We ran r2SCAN ΔSCF on an O atom (neighbours Ga at 1.83 Å (which has 4 O), In at 2.15 Å (6 O), In at 2.16 Å (5 O); 2.68 Å from the defect) at interstitial H (charge -1; as H on metal; nearest metals Zn at 1.7 Å, In at 1.9 Å, Zn at 2.6 Å, Ga at 2.8 Å and Ga at 3.0 Å) in amorphous InGaZnO4 (cooled at 270 K/ps) (remark: not checked against measurements; a learned potential made the glass; usually not the lowest form at this charge; without the cell's charged background, about 0.2 eV higher per unit of positive charge) and found that its core-level O 1s binding-energy shift (relative to its element's mean in the defect-free film) is -0.50 eV.